Simulation summary

[DLPNO-CCSD(T)/CBS//B3LYP-D4 plus ωB97M-V/SMD solvation] H₃PO₄-induced splitting of the Si–N bond in a water-solvated silicon nitride cluster (Si(OH)₃-NH₂), 3 further explicit waters, etchant at 1 mol/L, associative path (remark: this method missed its lab check; the change with temperature is unreliable; ωB97M-V's Si-N barriers are far below those from measured etch rates): log10 of the Eyring rate constant per bond (s⁻¹) at 80 °C and 1 M etchant = 8.6, log10 of the Eyring rate constant per bond (s⁻¹) at 160 °C and 1 M etchant = 8.4
[ωB97M-V//ωB97X-D3(BJ)] the gas-phase reaction HfCp2Cl2 + cyclo[CH2SiH2CH2SiH2] → Hf(CH2SiH2CH2SiH2Cl)Cp2Cl, second reactant: a molecular model of a carbosilane ring of two Si; surface modeled: a low-k organosilicate (remark: another of the model's groups binds in the highest saddle, which may lie too low): κ_Eck at 100 °C for the highest-lying TS = 1, κ_Eck at 200 °C for the highest-lying TS = 1, κ_Eck at 300 °C for the highest-lying TS = 1, κ_Eck at 400 °C for the highest-lying TS = 1
[HSE06 on r²SCAN+rVV10 geometries] polar orthorhombic (Pca21) Hf0.5Zr0.5O2 with Al on 12.5% of the cation sites, Ge on 6.25% of the cation sites and compensating vacancies on 3.12% of the O sites, stress-free, one quasi-random Hf13Zr13Al4Ge2O62 cell, uniform polarization reversal with the polar and spacer layers swapping roles (remark: the polar phase is strongly distorted; the band's highest image may be no saddle; another path to the same state is lower): calculated electronic band gap (at the transition state) = 5.43 eV
[CCSD(T)//ωB97X-D3(BJ)] gaseous NbO2Br, name: bromodioxoniobium (remark: not checked against measurements): vertical ionization energy = 11.14 eV, adiabatic ionization energy (AIE) = 10.76 eV, EA (vertical) = 2.24 eV, adiabatic EA = 2.48 eV, E(neutral) − E(anion) at the anion's equilibrium geometry = 2.55 eV
[RPBE] α-MoSi₂, Nb_Mo (remark: not checked against measurements): relaxation volume = 3.3 Å³, biaxial strain coefficient of the formation energy, (001) plane, tensile strain positive = -28 meV/%, dE_f/dε (uniaxial stress ∥ [100], tensile ε > 0) = -10 meV/%
[r²SCAN+rVV10] amorphous SiO₂ after drying, with 1.4 free OH/nm² and exposed, strained Si centers, surface O atom (bonded to Si, and to Ta of the adsorbate; 0.5 Å below the adsorbate-free surface's top heavy atom) beside reacted Ta(NMe2)5 (split into C8H24N4Ta (on O) and C2H6N (on Si)), coverage 0.69 per nm² (remark: one small patch, and a learned potential made the glass; the surface is metastable, as it has a lower form; other products may be lower): oxygen–silicon bond length = 1.59 angstrom, distance from surface O to the bonded Ta atom of the adsorbate = 2.04 angstrom
[RPBE-D3//r²SCAN+rVV10] Mo(CO)₆ on Si(100)-(2×1) with each dimer atom capped by a single H, coverage 0.85 per nm², intact (remark: not checked against measurements): adsorption energy (negative if bound) = -0.39 eV
[transition-state theory on r²SCAN+rVV10] a-HfO₂ (6.7 OH/nm²), reaction O-H* + Hf(OtBu)4 → O-Hf(OtBu)3* + tBuOH (Hf(OtBu)4 = tetrakis(tert-butoxo)hafnium) at a full inhibitor layer of butylphosphonic acid (bound by BuPO3H2 + OH* → PC4H10O3* + H2O; 3.3 per nm²), less one molecule per cell,, 1.19 nm² cell, gas at 10 Pa (remark: not checked against measurements; a surface atom is drawn up, over an unknown barrier; an unconfirmed saddle; one patch of a glass that a learned potential made; with estimated vibrations): base-10 logarithm of the reverse rate coefficient in s⁻¹ at 250 °C = 11.7, log10 γ (γ = reaction probability per collision) at 250 °C = -6.9
[HSE06 on r²SCAN geometries] amorphous 2:1:1 indium-gallium-zinc oxide, O atom (neighbours Ga at 1.92 Å (which has 4 O), Zn at 2.00 Å (4 O), In at 2.14 Å (4 O), Zn at 2.24 Å (5 O); 2.98 Å from the defect) at an O vacancy (charge +1; the missing O was bonded to 3 In and 1 Zn; nearest metals In at 1.9 Å, Zn at 2.2 Å, In at 2.3 Å, In at 2.4 Å and Ga at 3.3 Å) (remark: not checked against measurements; a learned potential made the glass; this form is never the stable one in HSE06): isotropic hyperfine interaction constant of the ¹⁷O nucleus = -48.1 MHz, ¹⁷O hyperfine tensor eigenvalue closest to zero = -33.3 MHz, ¹⁷O hyperfine tensor eigenvalue of second-largest magnitude = -33.5 MHz, principal ¹⁷O hyperfine coupling constant of largest magnitude = -77.4 MHz
[transition-state theory on rev-vdW-DF2//r²SCAN+rVV10 (no better than guessing on published processes)] bare TiN(100) versus amorphous SiO2 with 4.1 OH per nm², initial uptake of tricarbonyl(1,3-cyclohexadiene)ruthenium after the inhibitor (dimethylamino)trimethylsilane (100 Pa; a layer with a one-molecule gap in each cell wherever it stays), precursor at 10 Pa (remark: this method missed its lab check on sticking probabilities; first steps on ideal surfaces, not a film's selectivity; one patch of a glass that a learned potential made; the limits are for a further step that takes 1 s or no time; the slab has a lower form; this approach missed its lab check on selectivity; uptake on SiO2 is rough; uptake on TiN(100) may be too high): lower limit of log10(uptake rate on TiN(100) / uptake rate on SiO₂) at 150 °C = 12.3, lower limit of log10(uptake rate on TiN(100) / uptake rate on SiO₂) at 250 °C = 9.6, upper estimate of the log10 relative uptake rate, TiN (100) versus SiO₂, at 150 °C = 21.9, upper estimate of the log10 relative uptake rate, TiN (100) versus SiO₂, at 250 °C = 20.1
[ωB97M-V/SMD//B3LYP-D4] the intermediate in the aqueous cleavage of the Si-H bond of Si(GeH3)(SiH3)2-H (a cluster model of SiGe) by water, 3 further explicit waters, in pure water, associative path; at this point: adduct: Si-H Wiberg bond order (bond to the leaving group) = 0.91, IAO charge on the central Si atom = 0.50 e, IAO charge on the leaving H = -0.14 e, Si-O Wiberg bond order (new bond) = 0.48
[ωB97M-V//ωB97X-D3(BJ)] gas-phase ion-pair formation e⁻ + Cu(allyl) → Cu⁻ + allyl⁺ + e⁻ (remark: not checked against measurements): 0 K thermochemical threshold energy = 8.71 eV
[r²SCAN on r²SCAN+rVV10 geometries] bare amorphous InGaZnO4, surface O atom (bonded to Ga, and to Si of the adsorbate; 0.4 Å above the adsorbate-free surface's top heavy atom) beside reacted SiH3(NMe2) (split into C2H8NSi (on O and Zn) and H (on Ga)), coverage 0.86 per nm² (remark: one small patch, and a learned potential made the glass; other products may be lower): ground-state Bader charge of O = -1.50 e, atoms-in-molecules (AIM) charge on O with the core vacancy present and its charge counted = -0.84 e
[scalar-relativistic Hartree-Fock] an isolated pair of neutral Cu and Hf atoms, lowest electronic state found, relative to the separate atoms (remark: not checked against measurements): V(r = 0.35 Å) = 7434.9 eV, V(r = 0.4 Å) = 4992.8 eV, V(r = 0.45 Å) = 3473.1 eV, V(r = 0.5 Å) = 2484.3 eV, V(r = 0.6 Å) = 1329.6 eV, V(r = 0.7 Å) = 719.8 eV
[r²SCAN+rVV10] ZnF₂(110) surface, reaction Zn(NMe2)* + F* + HNMe2(g) → Zn(NMe2)2* + HF(g) at a top Zn atom (originally bonded to 5 F), 1.65 nm² cell (remark: not checked against measurements; a state may be metastable): ΔE of ligand uptake = 1.03 eV
[binary-encounter-Bethe (BEB) theory on Hartree-Fock orbitals with an ωB97M-V threshold] gaseous TeH(iPr), name: hydrido(isopropyl)tellurium (remark: not checked against measurements): total electron impact ionisation cross-section at 10 eV = 0.684 Å², total electron impact ionisation cross-section at 12 eV = 1.59 Å², total electron impact ionisation cross-section at 15 eV = 3.23 Å², total electron impact ionisation cross-section at 20 eV = 6.31 Å², total electron impact ionisation cross-section at 30 eV = 10.5 Å², total electron impact ionisation cross-section at 50 eV = 13.4 Å²
[r²SCAN+rVV10] hydroxylated m-ZrO₂(-111) slab carrying 4.5 bridging OH per nm², tetrakis(dimethylamido)hafnium adsorbed on a full inhibitor layer of butylphosphonic acid (bound by BuPO3H2 + OH* → PC4H10O3* + H2O; 4.5 per nm²), 1.33 nm² cell (remark: the reference layer relaxed to a lower form): shortest H···H distance between the molecule and an inhibitor = 2.10 angstrom, vertical distance of the precursor's Hf above the undisturbed layer's highest heavy atom = 1.8 angstrom, Bader charge of the adsorbate = 0.02 e
[harmonic transition-state theory on r²SCAN+rVV10//rev-vdW-DF2] reaction Ni(acac)* + H* → Ni* + Hacac* on Al/Ni-terminated NiAl(110), Hacac: acetylacetone (enol), acac: acetylacetonate (remark: the same calculation in rev-vdW-DF2 missed its lab check on barriers; the saddle is only one stage's, and another may be higher; DFT didn't follow the whole path): log10 of the forward reaction rate per site in s⁻¹ at unit coverages and 200 °C = -7.3, log10 of the forward reaction rate per site in s⁻¹ at unit coverages and 300 °C = -3.7, log10 of the forward reaction rate per site in s⁻¹ at unit coverages and 400 °C = -1.2, log10 of the backward rate constant in site⁻¹ s⁻¹ at 300 °C and unit coverages = 11.5
[DFT (r2SCAN)] complex of a regular Si–Si bond and added O close to the Si(001)–SiO₂ interface (structural model 3), 1.6 Å into the Si from interface 1 (remark: one site in one model; one charge is only metastable; the defect moves or rebonds away from this site; the same calculation in HSE06 missed its lab check): Et − Ev (+2/0), Si = -0.67 eV
[DFT (r2SCAN)] amorphous In-Ga-Zn oxide (In:Ga:Zn = 4:2:3), Ga atom (bonded to 4 O; 3.76 Å from the defect) at an O vacancy holding one H (charge +1; as H on metal; the missing O was bonded to 2 In and 2 Zn; nearest metals In at 2.0 Å, Zn at 2.2 Å, In at 2.3 Å, Zn at 2.6 Å and In at 3.4 Å) (remark: such values missed their lab check; a learned potential made the glass): C_Q (e²qQ/h) of ⁷¹Ga = 17.0 MHz, asymmetry parameter of the nuclear quadrupole interaction = 0.51
[HSE06 (relaxed in HSE06) + transition-state theory with r²SCAN prefactors] an O vacancy in amorphous In-Ga-Zn oxide (In:Ga:Zn = 1:2:1), 171-atom sample no. 5 (remark: a learned potential made the glass; not checked against measurements; corrected for the glass's own relaxation): log₁₀(D / cm² s⁻¹) in charge state +2 at 100 °C = -22.3, log₁₀(D / cm² s⁻¹) in charge state +2 at 200 °C = -17.8, log₁₀(D / cm² s⁻¹) in charge state +2 at 300 °C = -14.9, log₁₀(D / cm² s⁻¹) in charge state +2 at 400 °C = -12.9
[DFT (r2SCAN)] 4H-SiC in P63mc, Cl on C's site next to interstitial O, in its lowest form at each charge (remark: not checked against measurements): relaxation volume in charge state +3 with the Fermi level at the valence band maximum = 20.9 Å³, relaxation volume in charge state +3 with the Fermi level at the conduction band minimum = 21.9 Å³, strain derivative of the defect formation energy, dE_f/dε, for biaxial tension in the (001) plane, q = +3, EF at the VBM = -736 meV/%, strain sensitivity of the defect formation energy under [100] uniaxial tensile stress, signed minimum over orientations (q = +3, Fermi level at VBM) = -354 meV/%, maximum strain derivative of the defect formation energy over orientations, uniaxial tension along [100], charge state +3, Fermi level at the VBM = -191 meV/%
[TASK on r²SCAN geometries] InGaZnO4 (R3m) with Ti on 11.1% of the Zn sites (1.4×10²¹ cm⁻³), crystal with Ga and Zn in separate layers, periodic array of neutral dopants, at the undoped r2SCAN lattice, no spin-orbit coupling (remark: not checked against measurements; the Fermi level is uncertain): penetration of the Fermi level into the conduction band = 1.215 eV
[PBE0-D3(BJ)] gas-phase reaction Zr(nPr)(OMe)3 → Zr(OMe)3 + nPr: Zr-C bond length to the leaving ligand in the reactant = 2.242 angstrom, total Wiberg-Mayer bond order to the leaving ligand = 0.82, relaxed force constant of the breaking bond = 173 N/m, q_Bader(leaving ligand) in the reactant = -0.55 e, electronic bond dissociation energy without fragment relaxation = 325 kJ/mol